Calculated properties

The reaction SiH3Cl → SiH3* + Cl* on dried amorphous SiO2 surface exposing strained Si sites (free OH density 1.4 nm⁻²) (1.45 nm² cell, gas at 10 Pa) was studied in transition-state theory on HSE06-D3(BJ)//r²SCAN+rVV10 (remark: r2SCAN+rVV10 missed its lab check on sticking probabilities; one patch of a glass that a learned potential made; the slab has a lower form), where its Arrhenius activation energy of the reaction from the adsorbed state at 250 °C equals 0.60 eV, its log10 of the first-order rate constant for reaction of the adsorbed species, in s⁻¹, at 250 °C equals 6.1, its log10(k_rev/s⁻¹) at 250 °C equals -18.2 and its log10 of the reactive sticking probability at 250 °C equals -5.4.